Computed values

According to DFT (r2SCAN), As on Si's site next to a vacancy of Si in diamond cubic Si in Fd-3m (net spin 0 μB at charge +1 and 1 μB at charge 0) (remark: the carrier changes its orbital on the way; such barriers missed their lab check, and real ones can be far lower) has a Marcus capture barrier (electron capture at charge +1) of 0.68 eV, a classical capture barrier from the configuration-coordinate curves (hole capture at charge 0) of 0.01 eV and a Marcus capture barrier (hole capture at charge 0) of 0.01 eV. At the hybrid DFT (HSE06) level, the B interstitial in m-HfO2 (spin state with total moment 0 μB for defect charge -1 and 1 μB for defect charge -2) (remark: one charge is never the lowest (negative U); the host also self-traps holes; from an extrapolated curve; such barriers missed their lab check, and real ones can be far lower) shows a Marcus capture barrier (hole capture at charge -2) of 2.33 eV. At the DD-r2SCAN level, the As–H complex (As_Si–H_i) in α-quartz SiO2 (spin state with total moment 0 μB for defect charge +2 and 1 μB for defect charge +1) (remark: it has rearranged away from the named sites; one charge is never the lowest (negative U); the pair isn't bound at some charges; one vibration describes it poorly; such barriers missed their lab check, and real ones can be far lower) shows a Marcus capture barrier (electron capture at charge +2) of 0.30 eV, a classical capture barrier from the configuration-coordinate curves (hole capture at charge +1) of 0.35 eV and a Marcus capture barrier (hole capture at charge +1) of 0.06 eV. According to HISS, the Cl–vacancy complex (Cl_C–Va_C) in 4H-SiC (on two quasi-cubic C lattice sites, total spin moment 0 μB in the +3 charge state and 1 μB in the +2 charge state, a metastable rather than ground state in the +3 charge state) (remark: such barriers missed their lab check, and real ones can be far lower) has a Marcus capture barrier (electron capture at charge +3) of 1.14 eV, a classical capture barrier from the configuration-coordinate curves (hole capture at charge +2) of 0.20 eV and a Marcus capture barrier (hole capture at charge +2) of 0.14 eV.